{"compound": "low-density non-crystalline InGaZnO4 (mass density 5.24 g/cm³)", "system": "H atom (neighbours Zn at 1.61 Å (which has 3 O), Zn at 1.72 Å (3 O); nearest O at 2.63 and 2.67 Å) at interstitial H (charge -1; as H on metal; nearest metals Zn at 1.6 Å, Zn at 1.7 Å, Ga at 3.0 Å, In at 3.1 Å and Zn at 3.1 Å)", "method": "DFT-r2SCAN", "remark": "such values missed their lab check, which had only other elements; a learned potential made the glass; usually not the lowest form at this charge; includes a lasting rearrangement of the glass", "C_Q (e²qQ/h) of ²H [MHz]": 0.060, "η_Q": 0.55}